{"compound": "amorphous InGaZnO4 (a-InGaZnO4)", "system": "Ga atom (neighbours O at 1.79, 1.84 and 1.85 Å; nearest metal Zn at 2.97 Å; 2.17 Å from the defect) at an O vacancy holding one H (charge 0; as H on metal; the missing O was bonded to 2 Ga and 2 Zn; nearest metals Zn at 1.7 Å, Zn at 2.0 Å, Ga at 2.2 Å, Ga at 2.4 Å and Zn at 3.4 Å)", "method": "LAK on r²SCAN geometries", "remark": "not checked against measurements; a learned potential made the glass; the isotropic part lacks core polarization; this form is never the stable one in HSE06", "⁶⁹Ga Fermi-contact hyperfine constant [MHz]": 647, "⁶⁹Ga principal HFCC (smallest in magnitude) [MHz]": 587, "intermediate-magnitude principal component of the gallium-69 hyperfine interaction [MHz]": 594, "⁶⁹Ga HFC tensor principal value of greatest magnitude [MHz]": 759}